Computed values

* BaCrO4 (space group Pnma), (001) surface, ending in O over O and Ba, from the bulk band edges: hybrid DFT (HSE06) ionization potential 8.38 eV
* HfS₀.₇₄₁Se₁.₂₅₉ (space group P3̄m1, #164), random alloy: hybrid DFT (HSE06) gaps to the conduction edge at other points (M) 1.54 eV, gaps to the conduction edge at other points (near k = (0, 0.29, 0.26)) 1.76 eV
* monoclinic O₇P₂Si, (100) surface, terminated by 2 O, with O and O beneath, from the bulk band edges: hybrid DFT (HSE06) ionization potential 10.27 eV
* baddeleyite-type HfO₂, niobium-sulfur pair (Nb_Hf–S_O): PBE0 (remark: some electrons of Nb_Hf–S_O(-2) may be the host's own; a level of Nb_Hf–S_O may be missing) binding energy (positive if they attract) (Nb_Hf(-1) + S_O(-1) → Nb_Hf–S_O(-2)) 0.64 eV